Calculations on orthorhombic Rb$_3$AuSn$_4$ (Pmmn) with N12 yield a calculated E$_g$^dir of 0.952 eV.
With HISS, we obtain for the (11-20) surface of SrMg5P4 (P-3m1) (4.2 Å film) a calculated E$_g$^dir of 2.321 eV.
Calculations on hexagonal LuScO$_3$(11$\bar{2}$0) surface (P6$_3$/mmc) (5.3 Å thick) with TM yield a calculated E$_g$^dir of 2.292 eV.
Calculations on trigonal MgCd$_2$SSe$_2$(11$\bar{2}$0) surface (P3m1) (7.8 Å thick) with HSE06 yield a calculated E$_g$^dir of 2.409 eV.
Calculations on rhombohedral Li$_4$CaSb$_2$(11$\bar{2}$0) surface (R$\bar{3}$m) (9.3 Å thick) with r²SCAN+rVV10 yield a calculated E$_g$^dir of 1.366 eV.
Calculations on cubic Rb$_2$KCoH$_6$(110) surface (Fm$\bar{3}$m) (8.8 Å thick) with HSE06 yield a calculated E$_g$^dir of 2.912 eV.
Calculations on orthorhombic Ca$_2$MgO$_3$ (Immm) with HSEsol yield a calculated E$_g$^dir of 5.755 eV.
Calculations on a sheet of Hf2SnS5Se (Cm) (2 layers) with r²SCAN+D3(BJ) yield a calculated E$_g$^dir of 1.519 eV.
Calculations on a 2D slab of rhombohedral MgAl$_2$Se$_4$ (R$\bar{3}$m) (2-layer stack) with r²SCAN+D4 yield a calculated E$_g$^dir of 1.885 eV.
Calculations on rhombohedral Cd$_2$Zn$_2$Se$_3$Te(11$\bar{2}$0) surface (R3m) (6.3 Å thick) with HISS+SOC yield a calculated E$_g$^dir of 2.598 eV.
With HSE06, we obtain for the (100) surface of SrMoO4 (Cmcm) (3.8 Å film) a calculated E$_g$^dir of 6.032 eV.
Calculations on a 2D slab of rhombohedral H$_3$OBr (R3m) (3-layer stack) with r²SCAN+rVV10 yield a calculated E$_g$^dir of 4.824 eV.